At the rev-vdW-DF2//r²SCAN+rVV10 level, the reaction MoO2Br2 → MoO2Br* + Br* on a-TiO<sub>2</sub> (4.1 OH/nm²) (1.46 nm² of surface per supercell) (remark: not checked against measurements; one patch of a glass that a learned potential made) shows a reaction energy from the separated reactants to the adsorbed products of -0.81 eV. At the scalar-relativistic r²SCAN level, a two-atom system of uncharged Ar and Lu in free space (lowest of the calculated electronic states) shows an energy difference ΔE between the second-lowest and lowest electronic configurations found at a separation of 1.3 Å of 0.79 eV, an energy difference ΔE between the second-lowest and lowest electronic configurations found at a separation of 1.4 Å of 0.55 eV, an energy difference ΔE between the second-lowest and lowest electronic configurations found at a separation of 1.5 Å of 0.38 eV, an energy difference ΔE between the second-lowest and lowest electronic configurations found at a separation of 1.6 Å of 0.28 eV, an energy difference ΔE between the second-lowest and lowest electronic configurations found at a separation of 1.8 Å of 0.18 eV and an energy difference ΔE between the second-lowest and lowest electronic configurations found at a separation of 2 Å of 0.12 eV. According to ωB97M-V/SMD//B3LYP-D4, the fifth transition state in the aqueous cleavage of the Si-N bond of Si(NH2)2F-NHSiH3 (a cluster model of silicon nitride) by acetic acid (3 further explicit waters, etchant at 1 mol/L, associative path; at this point: H transfer) has a Wiberg bond index (WBI) for the Si-N bond to the departing group of 0.53, an IAO atomic charge at the Si centre of 1.79 e and a charge of the departing N atom in the intrinsic atomic orbital basis of -1.00 e. At the DFT (r2SCAN) level, an O atom (bonded to 2 In, 1 Ga and 1 Zn; to 2 In and 1 Ga without the defect; 3.47 Å from the defect) at interstitial H (charge -1; as a hydroxyl; nearest metals Zn at 2.4 Å, Ga at 2.4 Å, Ga at 2.8 Å, Ga at 3.4 Å and Ga at 3.6 Å) in amorphous InGaZnO4 (cooled at 270 K/ps) (remark: such values missed their lab check; a learned potential made the glass; metals trap two of the electrons, and in HSE06 such forms are almost never as stable as charge +1; includes a lasting rearrangement of the glass) shows a NQCC C_Q for ¹⁷O of 4.17 MHz and an asymmetry parameter of the nuclear quadrupole interaction of 0.57. At the ωB97M-V//ωB97X-D3(BJ) level, the gas-phase dissociative electron attachment e⁻ + InMe2(OtBu) → InMe2⁻ + OtBu (remark: not checked against measurements) shows a thermodynamic threshold energy at 0 K of 2.25 eV. According to optB88-vdW//rev-vdW-DF2, the CO(ads) layer on Mo<sub>2</sub>N(001) (β phase, Mo/N-term.) (slab area 1.08 × 10⁻¹⁴ cm² per cell) (remark: not checked against measurements) has a coverage-averaged adsorption energy at 0.9/nm², per adsorbate, negative when stable of -1.93 eV, a coverage-averaged adsorption energy at 3.7/nm², per adsorbate, negative when stable of -1.82 eV, a coverage-averaged adsorption energy at 5.6/nm², per adsorbate, negative when stable of -1.64 eV, a coverage-averaged adsorption energy at 9.3/nm², per adsorbate, negative when stable of -1.61 eV, a coverage-averaged adsorption energy at 11.1/nm², per adsorbate, negative when stable of -1.54 eV and a coverage-averaged adsorption energy at 12.0/nm², per adsorbate, negative when stable of -1.41 eV. At the rev-vdW-DF2//r²SCAN+rVV10 level, the reaction Zn (adatom) + Al (top layer) → Zn (top layer) + Al (adatom) (an adatom's exchange into the top layer) on clean AlN(10-10) surface (slab model with a 1.23 nm² lateral cell) (remark: not checked against measurements) shows a reaction energy, E(products) − E(reactants) of 1.61 eV. According to LAK + Boltzmann transport with a constant relaxation time, LaAlSi<sub>2</sub> (P-3m1, No. 164) (geometry optimized at the r²SCAN level) (remark: the same calculation in r2SCAN missed its lab check on Hall coefficients for a constant mean free path; so anisotropic that a polycrystal's value can lie far from the mean) has an ordinary low-field Hall coefficient R<sub>H</sub> for B ∥ a at 295 K (negative for electrons) of -0.882 ×10⁻¹⁰ m³/C, an initial slope dρ_H/dB of the ordinary Hall resistivity at 295 K for B ∥ c (negative if electron-like) of -5.57 ×10⁻¹⁰ m³/C and an ordinary R<sub>H</sub> at 295 K (low-field limit, directional average, negative if electron-like) of -2.44 ×10⁻¹⁰ m³/C. At the r²SCAN + T-matrix level, a substitutional O impurity (O<sub>Ge</sub>) in germanium (charge state -1, 1 unpaired electron, off-center O, resembling a vacancy-interstitial pair) (remark: not checked against measurements; leaves out scattering by the defect's spin or reorientation; rough, as an atom is too loosely held to be harmonic) shows a ν<sub>res</sub> for phonon scattering of 1.1 THz. At the harmonic transition-state theory on RPBE//rev-vdW-DF2 level, *CH<sub>3</sub>CH(CH<sub>3</sub>)OH → *CH<sub>3</sub>CH(CH<sub>3</sub>)O + *H on Ir(111) predosed with fluorine to 11.6 atoms nm⁻² (slab area 1.03 × 10⁻¹⁴ cm² per cell) (remark: may be too fast, as any rise to the separated fragments isn't counted) shows a log10 of the rate constant of the forward reaction in s⁻¹ at 200 °C of -1.2, a log10 of the rate constant of the forward reaction in s⁻¹ at 300 °C of 1.2 and a log10 of the rate constant of the forward reaction in s⁻¹ at 400 °C of 3.0. At the r²SCAN+rVV10 level, a free-standing (111) slab of polar orthorhombic (Pca21) Hf<sub>0.5</sub>Zr<sub>0.5</sub>O<sub>2</sub> with 5 cation layers (polar axis c, Hf and Zr in alternate planes, with 1 × (3 O replaced by 2 N) on each face per 45 Å² cell) (remark: not checked against measurements) shows an average bond length in cation layer 1 from the positive polar surface of 2.090 Å, an average bond length in cation layer 2 from the positive polar surface of 2.153 Å, an average bond length in cation layer 3 from the positive polar surface of 2.125 Å, an average bond length in cation layer 4 from the positive polar surface of 2.152 Å and an average bond length in cation layer 5 from the positive polar surface of 2.119 Å. At the LDA on r²SCAN+rVV10 geometries level, a shorted ferroelectric capacitor with P4mm BaTiO<sub>3</sub>(001) meeting the terminal Co plane of CoAl(001) at both interfaces (monodomain ferroelectric of 17 cation planes with TiO<sub>2</sub> terminations, CsCl-type CoAl epitaxially strained to it, atomically sharp interfaces) (remark: the same calculation in r2SCAN+rVV10 missed its lab check; carriers spilled into the film in r2SCAN+rVV10, so barriers and fields reflect a pinned band edge, not the interface; includes any change in the interface's bonding) shows an electron barrier with polarization pointing away from the electrode minus that with it pointing toward the electrode of 0.58 eV. At the DFT (r2SCAN) level, an O atom (bonded to 2 Ga and 1 Zn; 3.17 Å from the defect) at interstitial H (charge +1; as a hydroxyl; nearest metals In at 2.5 Å, Ga at 2.5 Å, In at 2.6 Å, Ga at 3.0 Å and Ga at 3.0 Å) in amorphous mixed oxide of indium, gallium and zinc in the atomic proportions 1:2:1 (remark: not checked against measurements; a learned potential made the glass; includes a lasting rearrangement of the glass; without the cell's charged background, about 0.2 eV higher per unit of positive charge; with the core hole its sign may differ) shows an initial-state oxygen 1s core-electron binding energy minus its mean value in the film without defects of 0.34 eV and a ΔE<sub>B</sub>(O 1s, initial state) with respect to the same site in the defect-free cell of 0.19 eV. At the r²SCAN+rVV10 level, the reaction In* + 3 F* + Sn(acac)2(g) → In vacancy + InF2(acac)(g) + SnF(acac)(g) at a top In atom (originally bonded to 3 O and 3 F) on fluorinated (111) surface of cubic bixbyite In<sub>2</sub>O<sub>3</sub>, 3.4 F atoms/nm² (periodic surface cell, 1.78 nm² in area) (remark: this method missed its lab check on which materials etch) shows an overall ΔE per removed atom of 5.47 eV. According to r²SCAN+rVV10, Nb(NtBu)(NEt2)3 adsorbed on hydroxylated α-Al2O3(0001), with 15.3 bridging OH per nm² (molecularly adsorbed at 0.73 per nm²) has a shortest non-bonded adsorbate H to surface H distance of 1.93 Å, a largest Nb-N bond length change, adsorbed minus free molecule of 0.034 Å and a largest C-N bond length change, adsorbed minus free molecule of 0.013 Å. At the B2GP-PLYP-D3(BJ)//ωB97X-D3(BJ) level, the gas-phase electron-impact dissociative ionization e + CH<sub>2</sub>I<sub>2</sub> → CH<sub>2</sub>I⁺ + I + 2e (remark: this method's mean absolute error is over its lab check's limit) shows a thermodynamic threshold energy at 0 K of 10.42 eV.